First-principles data

r2SCAN meta-GGA predicts that InCuO (space group P-42m) (remark: doubtful: it includes the strain energy of another functional's geometry) has a formation energy per atom of -0.5 eV/atom. r2SCAN meta-GGA predicts that CaZn2Pb2 (space group P4/nmm) (remark: doubtful: it includes the strain energy of another functional's geometry) has a formation energy per atom of -0.2 eV/atom. MACE-MPA-0 (machine-learned potential) predicts that ErFeNiSi2 (space group I-4m2) has a formation energy per atom of -0.8 eV/atom. PET-OMAD-S (machine-learned potential) gives Ta5As6 (space group P63/mcm) a formation energy per atom of -0.3 eV/atom. AM05 gives TaTiW2 (space group P2/m) (remark: doubtful: it includes the strain energy of another functional's geometry) a formation energy per atom of 0.0 eV/atom. SCAN gives TaWMo2 (space group P2/m) (remark: doubtful: it includes the strain energy of another functional's geometry) a formation energy per atom of -0.1 eV/atom. GGA-PBE predicts that LuTaO4 (space group I-4m2) has a formation energy per atom of -3.2 eV/atom. Experiment gives NbN (phase not stated) a formation enthalpy of -56.2 kcal/mol (298 K). GGA-PBE predicts that NbN (space group P63mc) has a formation energy per atom of -0.8 eV/atom. GGA-PBE gives GaAlB2N4 (space group P1) (P1 order with 58% unlike pairs) (remark: doubtful: it includes the strain energy of another functional's geometry) a formation energy per atom of -0.7 eV/atom. When SiC (β, cubic, F-43m) is measured, the formation enthalpy is -65.3 kJ/mol (298 K). PW91 predicts that SiC (space group P63/mmc) has a formation energy per atom of 0.6 eV/atom. GGA-PBE predicts that RuCoSi4 (space group R-3m) has a formation energy per atom of -0.3 eV/atom. MACE-MPA-0+D3(BJ) (machine-learned potential) predicts that K2Hg2BiSb (space group P-6m2) (remark: doubtful: it relaxed to a cell whose proportions differ from the given one's by over 8%) has a formation energy per atom of -0.3 eV/atom. GGA-PBE predicts that VAlO3 (space group R32) (remark: doubtful: it includes the strain energy of another functional's geometry) has a formation energy per atom of -2.6 eV/atom. r2SCAN meta-GGA predicts that a freestanding sheet of SnTa2S4Se2 (remark: doubtful: it includes the strain energy of another functional's geometry) has a formation energy per atom of -0.8 eV/atom. PET-MAD-S 1.6 (machine-learned potential) gives AlInN2 (space group P3m1) a formation energy per atom of -0.8 eV/atom. PET-OMat-S (machine-learned potential) gives WMoS2Te2 (space group P-6m2) (remark: doubtful: it includes the strain energy of another functional's geometry) a formation energy per atom of -0.4 eV/atom. r²SCAN+SOC gives LuNbSi2 (space group Pmc21) (remark: doubtful: it includes the strain energy of another functional's geometry) a formation energy per atom of -0.7 eV/atom. GGA-PBE predicts that AuGa2 (space group I4/mcm) has a formation energy per atom of -0.2 eV/atom. MACE-MPA-0+D3(BJ) (machine-learned potential) predicts that Mg2SnSiO6 (space group Cm) has a formation energy per atom of -2.5 eV/atom. DFT-LDA gives ReVS3Te (space group Pmn21) (remark: doubtful: it includes the strain energy of another functional's geometry) a formation energy per atom of -0.8 eV/atom. RPBE predicts that CdMg3S2Se2 (space group Cmm2) has a formation energy per atom of -1.1 eV/atom. Experimentally, TiAl3 (I4/mmm) has a formation enthalpy of -149.6 kJ/mol (from fcc Al and alpha-Ti). PET-OMat-S (machine-learned potential) gives TiAl3 (space group C2/m) a formation energy per atom of -0.2 eV/atom. GGA-PBEsol predicts that BaSrZr2O6 (space group Pmm2) (remark: doubtful: it includes the strain energy of another functional's geometry) has a formation energy per atom of -3.4 eV/atom. PET-OMat-S (machine-learned potential) predicts that Pb2HfTiS6 (space group Amm2) has a formation energy per atom of -0.9 eV/atom.